Computed values

At the ωB97X-D3(BJ) level, the transition state of the gas-phase ligand exchange Pt(CH3)2(cod) + TiCl4 → Pt(CH3)(cod)Cl + Ti(CH3)Cl3 (singlet path; cod: 1,5-cyclooctadiene) shows an absolute value of the imaginary frequency of 60 1/cm, a bond length d_H–Ti of the additional bond between the two reacting species of 2.22 Å, a Mayer bond order of the additional H–Ti bond between the two reactants of 0.12 and a Hirshfeld partial charge summed over the first reactant's atoms of 0.36 e.
According to r2SCAN with semicore states, an O atom (bonded to 2 In and 1 Ga at 1.82 to 2.14 Å) in In-Ga-Zn oxide (amorphous, 4:1:1 metal atomic ratio) (defect-free, quenched sample 5) (remark: such values missed their lab check; a learned potential made the glass; the sign means little, as η is near 1) has a ¹⁷O QCC (C_Q) of -4.73 MHz.
At the harmonic transition-state theory on optB88-vdW//rev-vdW-DF2 level, the reaction Co(CO)2* → Co(CO)* + CO* on Al/Co-terminated CoAl(110) precovered with 6.6 CO per nm² (0.91 nm² cell) (remark: the same calculation in rev-vdW-DF2 missed its lab check on clean surfaces' barriers) shows a base-10 logarithm of the per-site reverse rate constant in s⁻¹ at 300 °C and unit coverages of 6.5.
According to rev-vdW-DF2, decomposition of adsorbed Al(C2H5)F2 to adsorbed AlF2 and adsorbed C2H5 on Al/Ru-terminated RuAl(110) (remark: this method puts whole depositions too far uphill) has a reaction energy relative to isolated adsorbed species, without coadsorbate interactions of -0.22 eV.
According to HSE06-D3(BJ)//r2SCAN+rVV10, the reaction Sc(CH3COO)* + CH3COOH(g) → Sc(CH3COO)2* + H* (on O) at a top Sc atom (originally bonded to 5 O) on bare (111) facet of bixbyite-structured Sc2O3 (1.67 nm² cell) (remark: not checked against measurements; a state may be metastable) has a ΔE_rxn for the ligand-uptake step of -2.14 eV.
At the r²SCAN level, a B_N-C_N pair in hexagonal boron nitride (at the measured lattice, charge +1) shows a Bader charge of one N atom 2.6 Å from the defect center of -2.24 e, a Bader charge of one B atom 2.6 Å from the defect center of 1.82 e, a Bader charge of one N atom 3.2 Å from the defect center of -2.21 e, a mean Bader charge per atom for 2 N atoms lying 3.3 Å from the defect center of -2.21 e, a Bader charge of one N atom 3.4 Å from the defect center of -2.22 e and a Bader charge of one N atom 3.6 Å from the defect center of -2.19 e.
According to r2SCAN+rVV10, a C atom (bonded to 3 H and N; one of 2 alike) of intact adsorbed HNMe2 on bare amorphous Al2O3 (coverage 0.90 per nm²) (remark: one small patch, and a learned potential made the glass) has a bonded C–H distance of 1.09 Å, a bonded C–N distance of 1.48 Å and a Δz above the uppermost heavy atom of the adsorbate-free surface of 1.7 Å.
According to r2SCAN+rVV10, Ta(110)-supported Mn2 cluster (lowest flat-lying form) has a shortest Mn-Mn distance in the cluster of 2.99 Å, a shortest adsorbate–Ta(surface) distance of 2.63 Å, a net Bader charge of the cluster of -0.08 e, a net Hirshfeld spin moment of the cluster of 8.4 Bohr magnetons and a binding energy of the cluster to the surface, relative to the free cluster in the same frozen geometry (positive if bound) of 6.59 eV.
At the HSE06 on r2SCAN geometries level, an O atom (bonded to 1 Ga and 3 Zn; 3.99 Å from the defect) at an O vacancy (charge 0; the missing O was bonded to 1 Ga and 3 Zn; nearest metals Ga at 1.5 Å, Zn at 1.6 Å, Zn at 2.7 Å, Zn at 2.8 Å and Zn at 3.1 Å) in amorphous Ga-Zn oxide (Ga:Zn = 1:5) (remark: such values missed their lab check; a learned potential made the glass) shows a ¹⁷O QCC (C_Q) of 2.69 MHz.
At the r2SCAN+rVV10 level, wurtzite ZnO with Na on 8.33% of the cation sites and compensating vacancies on 4.17% of the O sites (stress-free, one quasi-random Zn44Na4O46 cell, uniform polarization reversal through the layered hexagonal structure) (remark: not checked against measurements) shows a ΔE_sw (switching barrier) of 78.1 meV per formula unit, an energy of the polarization-reversed state with respect to the starting state, for a fixed dopant arrangement of -4.3 meV per formula unit and a c-axis spontaneous polarization, half the polarization change on switching of 79.2 μC/cm².
At the r2SCAN+rVV10 level, the etch step (*As)2(*AsBr)InBr → the surface without it + InBr(g) (InBr leaving; once the site has reacted with 1 Br2) on bare InAs(110) surface (1.57 nm² cell) (remark: not checked against measurements) shows a reaction energy including product desorption of 2.54 eV.
According to RPBE//r2SCAN+rVV10, the reaction O-Zr(NMe2)2(OH)* + H2O → O-Zr(NMe2)(OH)2* + HNMe2 (co-reactant's ligand exchange; following O-H* + Zr(NMe2)4 → O-Zr(NMe2)3* + HNMe2 and then O-Zr(NMe2)3* + H2O → O-Zr(NMe2)2(OH)* + HNMe2; the grafted Zr is bonded to one O and one OH of the surface) on α-cristobalite SiO2(101) slab with 4.9 single Si–OH groups per square nanometer of surface (1.63 nm² cell) (remark: not checked against measurements) has a pre-reaction adsorption energy (negative = energetically favorable) of -0.25 eV, a reaction energy with reactants and products at infinite separation of -0.77 eV, an energy of the separated products relative to the separated reactants for the best site identified of -1.02 eV, a reaction energy from isolated reactants to adsorbed products (before desorption) of -0.82 eV and a desorption energy E_des of the gaseous product of 0.05 eV.
According to optB88-vdW//rev-vdW-DF2, the reaction NiCp(NO)* → Ni(cyclo[CCHCHCHCH])(NO)* + H* on Ni-terminated δ-Ni2Si(100) (axes b < a < c) precovered with 7.6 H per nm² (1.05 nm² cell) (remark: the same calculation in rev-vdW-DF2 missed its lab check on clean surfaces' barriers; the barrier may be too high, as the path starts above the reactants' lowest state; the layer rearranges into a higher form than its reference, and a lower one may exist) has a TS energy vs. gas-phase reactant of -0.63 eV and a transition-state energy relative to that on the clean surface, both referenced to the gas phase of 1.03 eV.
At the r2SCAN on HSE06 geometries level, a C_O-Nb_Hf pair in m-hafnium oxide (charge -2, spin 1/2, on the O site with 4 Hf at a mean 2.20 Å, about C1 symmetry, nucleus: O with 2 Hf at 2.03 to 2.09 Å and 1 Nb at 2.10 Å, 2.1 Å from the atom with the most spin) shows a local spin population from Voronoi analysis of 0.037 electrons.
According to PBE0-D3(BJ)//ωB97X-D3(BJ), the gas-phase dissociative ionization e⁻ + Cu(Me-amd)2 → Cu(Me-amd) + Me-amd⁺ (rearranged) + 2 e⁻ (Me-amd: N,N'-dimethylacetamidinato) (remark: not checked against measurements) has a thermodynamic threshold (T = 0 K) of 11.13 eV.
At the r2SCAN ΔSCF on r2SCAN+rVV10 geometries level, an N atom (in C12H31MoN4, which has no bond to the surface; bonded to C and Mo; one of 2 alike) of reacted Mo(NtBu)2(NMe2)2 (turned into C12H31MoN4 (with H from the slab, with no bond to the surface)) on H-covered Ru(0001) (θ = 1 ML, fcc sites) (coverage 0.63 per nm²) (remark: its lab check passed, but had no case like this; other products may be lower; a charge-transfer final state, so the main line may lie higher) shows a N 1s BE (vs. E_F, one-point calibration to experiment) of 397.65 eV.